Computed values

Calculations on a surface Rh atom (bonded to 9 Rh, and to N of the adsorbate; 0.2 Å above the adsorbate-free surface's top heavy atom) beside reacted N2O (split into N2 (on Rh) and O (on Rh)) on pristine Rh(111) (θ = 1.01 nm⁻²) with r2SCAN+rVV10 (remark: other products may be lower) yield a min. Rh-Rh bond distance of 2.66 Å, a longest Rh–Rh bond length of 2.81 Å and a surface–adsorbate Rh–N bond length of 1.92 Å.